{"compound": "low-density non-crystalline InGaZnO₄ (mass density 5.24 g/cm³)", "system": "O atom (bonded to 2 In and 1 Ga at 1.85 to 2.14 Å), defect-free, quenched sample 4", "method": "HSE06 on r2SCAN geometries", "remark": "such values missed their lab check; a learned potential made the glass; the sign means little, as η is near 1", "quadrupole coupling C_Q of ¹⁷O [MHz]": -3.50}
{"compound": "amorphous indium gallium zinc oxide with an atomic ratio of In:Ga:Zn = 2:2:1", "system": "O atom (bonded to 2 In and 1 Ga; 3.76 Å from the defect) at interstitial H (charge -1; as H on metal; nearest metals In at 1.7 Å, Ga at 2.5 Å, Ga at 2.6 Å, Ga at 3.3 Å and Ga at 3.3 Å)", "method": "HSE06 on r2SCAN geometries", "remark": "such values missed their lab check; a learned potential made the glass; the structure isn't a minimum in HSE06; usually not the lowest form at this charge", "quadrupole coupling C_Q of ¹⁷O [MHz]": 4.86}
{"compound": "amorphous In-Ga-O with In:Ga = 1:1", "system": "O atom (bonded to 1 In and 2 Ga; to 2 In and 2 Ga without the defect; 2.34 Å from the defect) at an O vacancy holding two H (charge +2; as one H on metal and a hydroxyl; the missing O was bonded to 1 In and 2 Ga; nearest metals Ga at 1.6 Å, In at 2.1 Å, Ga at 2.7 Å, Ga at 3.0 Å and In at 3.2 Å)", "method": "HSE06 on r2SCAN geometries", "remark": "such values missed their lab check; a learned potential made the glass", "quadrupole coupling C_Q of ¹⁷O [MHz]": 4.12}
{"compound": "amorphous In-Ga-Zn oxide (In:Ga:Zn = 3:1:2)", "system": "O atom (bonded to 3 In and 1 Zn; 2.90 Å from the defect) at an O vacancy holding one H (charge -1; as H on metal; the missing O was bonded to 2 In and 2 Zn; nearest metals In at 1.3 Å, In at 1.7 Å, In at 2.8 Å, Zn at 3.8 Å and Ga at 3.8 Å)", "method": "r²SCAN", "remark": "such values missed their lab check; a learned potential made the glass; metals trap two of the electrons, and in HSE06 such forms are almost never as stable as charge +1; the sign means little, as η is near 1", "quadrupole coupling C_Q of ¹⁷O [MHz]": 3.28, "field-gradient asymmetry η": 0.94}
{"compound": "amorphous indium gallium zinc oxide with an atomic ratio of In:Ga:Zn = 5:1:3", "system": "O atom (bonded to 2 In and 1 Zn; 2.67 Å from the defect) at an O vacancy holding two H (charge +2; as one H on metal and a hydroxyl; the missing O was bonded to 3 In and 1 Ga; nearest metals Ga at 1.8 Å, In at 2.3 Å, In at 2.3 Å, In at 2.3 Å and In at 3.5 Å)", "method": "HSE06 on r2SCAN geometries", "remark": "such values missed their lab check; a learned potential made the glass", "quadrupole coupling C_Q of ¹⁷O [MHz]": 3.88}
{"compound": "amorphous indium gallium zinc oxide with an atomic ratio of In:Ga:Zn = 2:3:1", "system": "O atom (bonded to 2 In, 1 Ga and 1 Zn at 1.96 to 2.48 Å), defect-free, quenched sample 2", "method": "r2SCAN with semicore states", "remark": "such values missed their lab check; a learned potential made the glass", "quadrupole coupling C_Q of ¹⁷O [MHz]": 3.64}
{"compound": "amorphous indium gallium zinc oxide with an atomic ratio of In:Ga:Zn = 1:3:6", "system": "O atom (bonded to 1 Ga and 3 Zn at 1.89 to 2.17 Å), defect-free, quenched sample 3", "method": "LAK on r2SCAN geometries", "remark": "such values missed their lab check; a learned potential made the glass; the sign means little, as η is near 1", "quadrupole coupling C_Q of ¹⁷O [MHz]": 2.94}
{"compound": "amorphous indium gallium zinc oxide with an atomic ratio of In:Ga:Zn = 3:1:1", "system": "O atom (bonded to 2 In, 1 Ga and 1 Zn; 2.48 Å from the defect) at interstitial H (charge -1; as H on metal; nearest metals In at 1.8 Å, Zn at 1.9 Å, Ga at 2.7 Å, In at 2.9 Å and In at 3.3 Å)", "method": "LAK on r2SCAN geometries", "remark": "such values missed their lab check; a learned potential made the glass; usually not the lowest form at this charge", "quadrupole coupling C_Q of ¹⁷O [MHz]": -3.40}
{"compound": "amorphous In-Ga-Zn oxide (In:Ga:Zn = 2:1:1)", "system": "O atom (bonded to 4 In; 3.95 Å from the defect) at an O vacancy (charge +2; the missing O was bonded to 1 In, 1 Ga and 2 Zn; nearest metals Zn at 1.9 Å, Ga at 2.0 Å, In at 2.0 Å, Zn at 2.7 Å and Zn at 3.7 Å)", "method": "r²SCAN", "remark": "such values missed their lab check; a learned potential made the glass; includes a lasting rearrangement of the glass", "quadrupole coupling C_Q of ¹⁷O [MHz]": 2.81, "field-gradient asymmetry η": 0.73}
{"compound": "amorphous In-Ga oxide (In:Ga = 1:5)", "system": "O atom (bonded to 3 Ga; 3.90 Å from the defect) at an O vacancy (charge +2; the missing O was bonded to 3 Ga; nearest metals Ga at 1.7 Å, Ga at 2.1 Å, Ga at 2.2 Å, Ga at 2.4 Å and Ga at 3.2 Å)", "method": "HSE06 on r2SCAN geometries", "remark": "such values missed their lab check; a learned potential made the glass", "quadrupole coupling C_Q of ¹⁷O [MHz]": 5.12}
{"compound": "amorphous In-Zn oxide (In:Zn = 1:5)", "system": "O atom (bonded to 1 In and 3 Zn; 3.36 Å from the defect) at an O vacancy (charge +2; the missing O was bonded to 3 In and 2 Zn; nearest metals In at 2.5 Å, In at 2.5 Å, Zn at 2.5 Å, In at 2.6 Å and Zn at 2.7 Å)", "method": "LAK on r2SCAN geometries", "remark": "such values missed their lab check; a learned potential made the glass; the sign means little, as η is near 1", "quadrupole coupling C_Q of ¹⁷O [MHz]": 1.29}
{"compound": "amorphous In-Ga-Zn oxide (In:Ga:Zn = 1:1:2)", "system": "O atom (bonded to 1 In and 2 Ga; 2.95 Å from the defect) at interstitial H (charge +1; as a hydroxyl; nearest metals Zn at 2.6 Å, In at 2.6 Å, In at 2.8 Å, Zn at 2.8 Å and Ga at 3.0 Å)", "method": "LAK on r2SCAN geometries", "remark": "such values missed their lab check; a learned potential made the glass", "quadrupole coupling C_Q of ¹⁷O [MHz]": 4.58}
{"compound": "amorphous In-Zn oxide (In:Zn = 1:1)", "system": "O atom (bonded to 1 In and 3 Zn; 2.36 Å from the defect) at interstitial H (charge +1; as a hydroxyl; nearest metals Zn at 2.3 Å, Zn at 2.5 Å, In at 2.6 Å, Zn at 2.9 Å and In at 2.9 Å)", "method": "r²SCAN", "remark": "such values missed their lab check; a learned potential made the glass", "quadrupole coupling C_Q of ¹⁷O [MHz]": -1.17, "field-gradient asymmetry η": 0.42}
{"compound": "amorphous In-Zn-O with In:Zn = 1:3", "system": "O atom (bonded to 1 In and 3 Zn; 3.27 Å from the defect) at an O vacancy holding two H (charge +2; as one H on metal and a hydroxyl; the missing O was bonded to 1 In and 3 Zn; nearest metals Zn at 1.9 Å, Zn at 1.9 Å, In at 2.4 Å, Zn at 2.5 Å and Zn at 3.0 Å)", "method": "r²SCAN", "remark": "such values missed their lab check; a learned potential made the glass", "quadrupole coupling C_Q of ¹⁷O [MHz]": 3.77, "field-gradient asymmetry η": 0.55}
{"compound": "amorphous Ga-Zn-O with Ga:Zn = 1:2", "system": "O atom (bonded to 1 Ga and 3 Zn; 3.05 Å from the defect) at interstitial H (charge +1; as a hydroxyl; nearest metals Zn at 2.3 Å, Ga at 2.4 Å, Ga at 2.8 Å, Zn at 3.0 Å and Zn at 3.1 Å)", "method": "HSE06 on r2SCAN geometries", "remark": "such values missed their lab check; a learned potential made the glass; includes a lasting rearrangement of the glass", "quadrupole coupling C_Q of ¹⁷O [MHz]": -3.18}
{"compound": "amorphous indium gallium zinc oxide with an atomic ratio of In:Ga:Zn = 1:2:1", "system": "O atom (bonded to 3 Ga; 2.56 Å from the defect) at interstitial H (charge +1; as a hydroxyl; nearest metals In at 2.7 Å, Ga at 2.9 Å, In at 2.9 Å, Ga at 3.2 Å and Ga at 3.3 Å)", "method": "HSE06 on r2SCAN geometries", "remark": "such values missed their lab check; a learned potential made the glass; includes a lasting rearrangement of the glass", "quadrupole coupling C_Q of ¹⁷O [MHz]": 5.61}
{"compound": "amorphous indium gallium zinc oxide with an atomic ratio of In:Ga:Zn = 1:1:4", "system": "O atom (bonded to 4 Zn; 3.62 Å from the defect) at an O vacancy holding two H (charge +2; as one H on metal and a hydroxyl; the missing O was bonded to 2 Ga and 1 Zn; nearest metals Ga at 1.8 Å, Zn at 1.9 Å, Ga at 2.0 Å, Ga at 3.2 Å and Ga at 3.4 Å)", "method": "r²SCAN", "remark": "such values missed their lab check; a learned potential made the glass", "quadrupole coupling C_Q of ¹⁷O [MHz]": 2.77, "field-gradient asymmetry η": 0.87}
{"compound": "amorphous indium gallium zinc oxide with an atomic ratio of In:Ga:Zn = 1:4:1", "system": "O atom (bonded to 3 Ga; 2.79 Å from the defect) at an O vacancy (charge 0; the missing O was bonded to 3 Ga; nearest metals Ga at 1.4 Å, Ga at 1.6 Å, Ga at 2.1 Å, Ga at 2.8 Å and Ga at 3.4 Å)", "method": "r²SCAN", "remark": "such values missed their lab check; a learned potential made the glass", "quadrupole coupling C_Q of ¹⁷O [MHz]": 6.10, "field-gradient asymmetry η": 0.16}
{"compound": "amorphous In-Ga-O with In:Ga = 3:1", "system": "O atom (bonded to 2 In and 2 Ga; 2.63 Å from the defect) at interstitial H (charge -1; as a hydroxyl; nearest metals In at 2.6 Å, In at 2.6 Å, In at 2.7 Å, Ga at 2.8 Å and Ga at 2.9 Å)", "method": "HSE06 on r2SCAN geometries", "remark": "such values missed their lab check; a learned potential made the glass; it may ionize in a larger cell; metals trap two of the electrons, and in HSE06 such forms are almost never as stable as charge +1", "quadrupole coupling C_Q of ¹⁷O [MHz]": -2.76}
{"compound": "amorphous indium gallium zinc oxide with an atomic ratio of In:Ga:Zn = 10:1:1", "system": "O atom (bonded to 2 In and 1 Ga; 3.40 Å from the defect) at an O vacancy (charge +2; the missing O was bonded to 3 In; nearest metals In at 2.3 Å, In at 2.5 Å, In at 3.0 Å, In at 3.2 Å and In at 3.5 Å)", "method": "r²SCAN", "remark": "such values missed their lab check; a learned potential made the glass", "quadrupole coupling C_Q of ¹⁷O [MHz]": 6.90, "field-gradient asymmetry η": 0.56}
{"compound": "amorphous In-Ga-O with In:Ga = 2:1", "system": "O atom (bonded to 3 In and 1 Ga; 3.88 Å from the defect) at interstitial H (charge -1; as H on metal; nearest metals In at 1.9 Å, In at 1.9 Å, Ga at 2.5 Å, Ga at 2.6 Å and In at 3.2 Å)", "method": "LAK on r2SCAN geometries", "remark": "such values missed their lab check; a learned potential made the glass; usually not the lowest form at this charge; includes a lasting rearrangement of the glass", "quadrupole coupling C_Q of ¹⁷O [MHz]": 2.64}
{"compound": "amorphous Ga-Zn-O with Ga:Zn = 1:1", "system": "O atom (bonded to 1 Ga and 3 Zn; 2.77 Å from the defect) at interstitial H (charge -1; as H on metal; nearest metals Ga at 1.6 Å, Ga at 2.2 Å, Ga at 3.0 Å, Zn at 3.1 Å and Zn at 3.3 Å)", "method": "LAK on r2SCAN geometries", "remark": "such values missed their lab check; a learned potential made the glass; usually not the lowest form at this charge", "quadrupole coupling C_Q of ¹⁷O [MHz]": -0.97}
{"compound": "glassy In₂O₃", "system": "O atom (bonded to 4 In; 3.68 Å from the defect) at interstitial H (charge +1; as a hydroxyl; nearest metals In at 2.5 Å, In at 2.5 Å, In at 2.6 Å, In at 2.7 Å and In at 2.8 Å)", "method": "LAK on r2SCAN geometries", "remark": "such values missed their lab check; a learned potential made the glass", "quadrupole coupling C_Q of ¹⁷O [MHz]": -2.06}
{"compound": "amorphous In-Ga oxide (In:Ga = 1:2)", "system": "O atom (bonded to 1 In and 2 Ga; to 1 In and 3 Ga without the defect; 2.79 Å from the defect) at an O vacancy (charge 0; the missing O was bonded to 2 In and 2 Ga; nearest metals Ga at 1.8 Å, In at 1.8 Å, Ga at 2.2 Å, In at 2.8 Å and Ga at 3.5 Å)", "method": "LAK on r2SCAN geometries", "remark": "such values missed their lab check; a learned potential made the glass; includes a lasting rearrangement of the glass", "quadrupole coupling C_Q of ¹⁷O [MHz]": -2.39}